Q: What does DFT-r2SCAN give for Li5BiO5 (C2/m)?
A: The first-shell ⟨d⟩ at the Li site is 2.112 Å.